Calculated properties

When Si0.5Ge0.5 (alloy, amorphous) is measured, the optical gap is 1.43 eV (film, hydrogenated a-Si,Ge:H, about 50 at.% Ge, magnetron sputtered, Tauc plot). Within GFN1-xTB (tight binding), SiGe [P3m1] is found to have a computed maximum gap around the Fermi energy of 0.225 eV and a computed E_LUMO − E_HOMO of 0.225 eV.

A (010)-oriented surface of orthorhombic ordered Ga₀.₅Al₀.₅As [Pmc2₁] (20.8 Å thick) was studied in GGA-PBEsol, where its mean NN distance equals 2.444 angstrom, its geometric slab thickness excluding atomic radii equals 19.05 angstrom and its minimum interatomic distance equals 2.375 angstrom.